formula; symmetry; case; theory; remark; result
Co2CuAl3; P4/mmm; (101) surface, 5.4 Å film; HSE12s; doubtful: the cells may be in different spin or electronic states, so their differences needn't come from the stated change; density of states within about 0.2 eV of the Fermi energy 0.228 states/eV per atom
Ce₄N₂Se₃; C2/c, #15; (110) slab, slab thickness = 7.8 Å; DFT-PBEsol; -; "density of states within about 0.2 eV of the Fermi energy 2.994 states/eV per atom; spin polarization near E_F 87.43 %; largest atomic spin magnetic moment 0.759 μB"
SnInZn₂Ba; P4/nmm, #129; (100) slab, slab thickness = 4.6 Å; DFT-r2SCAN; -; density of states within about 0.2 eV of the Fermi energy 0.553 states/eV per atom
VRh; P4/mmm; (101) surface, 6.5 Å film; MS-B86bl; -; density of states within about 0.2 eV of the Fermi energy 1.138 states/eV per atom